Computed values

- CsTlIBr (P4/mmm): DFT-HSE06 calculated lowest direct bandgap 3.417 eV
- La3BaAs3S (P-6m2, No. 187): MACE-MPA-0 (machine-learned potential) min. optical phonon freq. at Γ (imag. as negative) 45.92 cm⁻¹
- aluminum arsenide (AlAs), +3% shear deformation between [001] and [110]: DFT (LDA) calculated lowest direct bandgap 1.815 eV; vs experiment: unstrained AlAs (zinc blende, F-43m): smallest direct gap = 3.03 eV (300 K)
- CdMnSeTe (R3m): DFT-PBEsol (remark: not the ground state) hole effective mass (harmonic mean over directions) 0.120 m_e, largest on-site spin moment 4.239 Bohr magnetons
- V5SiBi2 (I4/mcm, No. 140): DFT-PBE lattice parameter a 10.29 Å, unit-cell parameter c 4.931 Å
- Fe5SiC (Cmcm, No. 63): DFT-PBE largest on-site spin moment 2.620 Bohr magnetons
- barium zirconium oxide Ba3Zr2O7 (I4/mmm, No. 139): DFT-PBEsol (remark: doubtful: it includes the strain energy of another functional's geometry) ΔH_f -3.3 eV/atom
- strontium titanium manganese oxide Sr2TiMnO6 (P4/mmm, No. 123): PET-OMat-S (machine-learned potential) (remark: not the ground state) incompressibility 146 GPa
- rubidium hexafluorosilicate (Rb2SiF6) (Fm-3m, No. 225): HSE06@PBE calculated lowest direct bandgap 9.588 eV
- Mg2Pt intermetallic (P6222, No. 180): DFT-PBEsol volume 19 Å³ per atom
- molybdenum rhenium sulfide MoReS4 (P-6m2, No. 187): rVV10 lattice parameter a 3.244 Å, unit-cell parameter c 12.18 Å, mass density 6.138 g/cc, average nearest-neighbour interatomic distance 2.433 Å
- PbSnAs2 (R3m): HSEsol (remark: doubtful: the step to a band edge, which was taken from another method's bands, may not hold here) calculated lowest direct bandgap 0.811 eV
- Ni5Hg4Ga (P4/m): DFT (LDA) (remark: doubtful: it includes the strain energy of another functional's geometry) ΔH_f -0.1 eV/atom
- hafnium niobium nitride HfNb4N5 (I4/mmm, No. 139): MACE-MPA-0 (machine-learned potential) volume 11 Å³ per atom
- A-type praseodymium(III) oxide, biaxial ε_∥ = +2%, (10-10) plane: DFT-PBE unit-cell parameter c 6.128 Å, mass density 7.030 g/cc, average nearest-neighbour interatomic distance 2.358 Å, smallest first-neighbour distance of praseodymium 2.309 Å, distance from praseodymium to the furthest atom in its first coordination sphere 2.742 Å, out-of-plane strain ε_⊥ for the (10-10) orientation -2.076 %; vs experiment: unstrained Pr2O3 (La2O3 type, P-3m1): c = 5.954 Å; unstrained Pr2O3 (trigonal, P-3m1): density = 6.88 g/cm³
- indium tungsten oxide InWO3 (Pm-3m, No. 221), starting from the R-3c structure: LAK (remark: doubtful: it includes the strain energy of another functional's geometry) ΔH_f -1.7 eV/atom